crystal, symmetry, functional, result, experiment
AgIn8Ga2, Immm, DFT (r2SCAN), colour CIELAB (L*) 96; colour CIELAB (a*) 0.00; colour CIELAB (b*) 0.00; colour CIELAB (C*) 1, -
orthorhombic Ca2NiRuSn4, Amm2, DFT (r2SCAN), energy of formation -0.46 eV/atom, -
trigonal BaYAgF6, P-31c, DFT (r2SCAN), "electrons per atom (filled shells, F 2p) 5.7; band centre from the valence band top (filled shells, F 2p) -3.40 eV", -
orthorhombic erbium monosilicide, Pnma, DFT (r2SCAN), colour CIELAB (L*) 72; colour CIELAB (a*) -1; colour CIELAB (b*) -3; colour CIELAB (C*) 3, -
monoclinic BaPdSi4, C2/m, DFT (r2SCAN), elastic constant (C46) 7.3 GPa, -
Zr3Rh2PdIn2Al, Amm2, DFT (r2SCAN), unscreened plasma energy of free electrons 2.84 eV; least unscreened plasma energy over polarisations 1.50 eV; lowest plasmon 14.25 eV; sunlight absorbed by an opaque piece 44 %; daylight through a 10 nm film 18 %; width of hyperbolic range 0.34 eV, -
monoclinic Ni3Bi4, C2/m, DFT (r2SCAN), elastic constant (C46) 6.9 GPa, -
FeTe, Cmme, r2SCAN+rVV10 shifted to the HSE06 gap, calculated onset above band gap 0.08 eV; onset of direct absorption at 10 per μm 1.87 eV; direct absorption at 589 nm 36 per μm; efficiency of an ideal solar cell 0.5 μm thick by direct absorption 29.0 %, -
monoclinic Ba6As2PS, P2_1/c, r2SCAN+rVV10, field gradient Vzz (As) 4.45 ×10²¹ V/m²; field gradient's asymmetry (As) 0.94; quadrupole coupling size (As) 33.5 MHz; highest NQR line (As) 19.0 MHz; field gradient Vzz (P) 2.01 ×10²¹ V/m²; field gradient's asymmetry (P) 0.42, -
monoclinic lithium metaplumbate, C2/c, DFT (r2SCAN), energy of formation -1.57 eV/atom, -
monoclinic Zr20Sn13, P2/m, DFT (r2SCAN), "electrons per atom (filled shells, Zr 4d) 3.1; band centre from the Fermi level (filled shells, Zr 4d) -1.63 eV; electrons per atom (filled shells, Sn 5s) 1.3; band centre from the Fermi level (filled shells, Sn 5s) -7.85 eV; electrons per atom (filled shells, Sn 5p) 3.0; band centre from the Fermi level (filled shells, Sn 5p) -2.63 eV", -
CdAm6Si2S14, P3, DFT (r2SCAN), "electrons per atom (filled shells, Cd 4d) 10; band centre from the Fermi level (filled shells, Cd 4d) -8.39 eV; electrons per atom (filled shells, Am 6d) 1.9; electrons per atom (filled shells, Am 5f) 6.4; band centre from the Fermi level (filled shells, Am 5f) -0.86 eV; electrons per atom (filled shells, Si 3p) 2.1", -
Sc5NiAu4, P4/mmm, DFT (r2SCAN), absorption of a small sphere in water (400 to 700 nm) 25 μm²/μm³; absorption of a small sphere in water (700 to 1350 nm) 9.7 μm²/μm³, -
monoclinic C9H14N2O7, P2_1, r2SCAN+rVV10, "electrons per atom (filled shells, C 2p) 2.5; band centre from the valence band top (filled shells, C 2p) -5.31 eV; electrons per atom (filled shells, H 1s) 0.6; band centre from the valence band top (filled shells, H 1s) -5.78 eV; electrons per atom (filled shells, O 2p) 4.7; band centre from the valence band top (filled shells, O 2p) -3.46 eV", -
MgScHf2N4, Imma, DFT (r2SCAN), interband ε2 (0.5 eV) 1.5; interband ε2 (0.75 eV) 0.43; interband ε2 (1 eV) 0.24; interband ε2 (1.25 eV) 0.49; interband ε2 (1.5 eV) 1.1; interband ε2 (2 eV) 0.32, -
tetragonal ScRhAu2, P4/mmm, DFT (r2SCAN), mean Bader charge (Sc) 1.69 e; mean Bader charge (Rh) -0.47 e; mean Bader charge (Au) -0.61 e, -
monoclinic CoSn3Te, P2_1, r2SCAN+rVV10, field gradient Vzz (Co) -3.10 ×10²¹ V/m²; field gradient's asymmetry (Co) 0.09; quadrupole coupling size (Co) 31.5 MHz; highest NQR line (Co) 6.73 MHz; field gradient Vzz (Te) -5.96 ×10²¹ V/m²; field gradient's asymmetry (Te) 0.98, -
cubic LuBe13, Fm-3c, DFT (r2SCAN), interband ε2 (3 eV) 14; interband ε2 (5 eV) 12, -
La2Rh3Sn, R-3m, DFT (r2SCAN), permittivity at 633 nm (ε1) -1.4; permittivity at 633 nm (ε2) 21, -
β-K2SO4-type barium orthosilicate, -, hybrid DFT (HSE06), calculated band gap 6.42 eV, -
orthorhombic Mg5Ag6Ge, Immm, DFT (r2SCAN), elastic constant (C44) 51.0 GPa; elastic constant (C55) 10.8 GPa; elastic constant (C66) 53.9 GPa, -
triclinic KLi2MnBr6, P-1, hybrid DFT (HSE06), calculated band gap 1.31 eV, -
tetragonal lanthanum sulfide chloride, P4/nmm, r2SCAN+rVV10, energy above hull 29 meV/atom; cohesive energy 5.53 eV/atom; density 4.23 g/cm³, "LaSCl (orthorhombic, α-CeSI type, Pbca): density 4.16 g/cm³ (X-ray density, X-ray powder diffraction)"
Sc2ZrZn5, Amm2, DFT (r2SCAN), energy of formation -0.31 eV/atom, -